When monoclinic ZrO2 [P21/c] is calculated with r²SCAN+rVV10, the frequency of the lowest-lying optical mode is 118 cm⁻¹ and the top of the phonon spectrum at Γ with the LO–TO correction applied is 815 cm⁻¹. When BaTeO₃ [Pnma, orthorhombic] is calculated with DFT-r2SCAN, the frequency of the lowest-lying optical mode is -51 cm⁻¹. We ran r²SCAN+rVV10 on BaNaOI [P4/nmm, tetragonal] and found that its frequency of the lowest-lying optical mode is 27 cm⁻¹, its top of the phonon spectrum at Γ with the LO–TO correction applied is 356 cm⁻¹ and its vibrational frequency of sodium moving in phase with its own copies is 172 cm⁻¹. We ran r²SCAN+rVV10 on TlMgAs [F-43m, cubic] and found that its frequency of the lowest-lying optical mode is 68 cm⁻¹ and its top of the phonon spectrum at Γ with the LO–TO correction applied is 222 cm⁻¹. We ran r²SCAN+rVV10 on ScTeCl [P42/mmc] and found that its frequency of the lowest-lying optical mode is 53 cm⁻¹ and its top of the phonon spectrum at Γ with the LO–TO correction applied is 315 cm⁻¹. When NaBiS2 [R-3m] is calculated with DFT-r2SCAN, the frequency of the lowest-lying optical mode is 77 cm⁻¹, the lowest polar transverse optical phonon frequency ω_TO is 77 cm⁻¹ and the wavenumber span over which the real part of the dielectric function ε_1 is negative, within 30 to 330 cm⁻¹ is 82 cm⁻¹. We ran r²SCAN+rVV10 on NiTa₂K₂As₄ [C222, orthorhombic] and found that its frequency of the lowest-lying optical mode is 60 cm⁻¹ and its top of the phonon spectrum at Γ with the LO–TO correction applied is 277 cm⁻¹. We ran r²SCAN+rVV10 on TlLi₃Cl₆ [P-31c, trigonal] and found that its frequency of the lowest-lying optical mode is 25 cm⁻¹, its top of the phonon spectrum at Γ with the LO–TO correction applied is 349 cm⁻¹, its summed width of the hyperbolic frequency windows is 114 cm⁻¹ and its lowest polar transverse optical phonon frequency ω_TO is 65 cm⁻¹.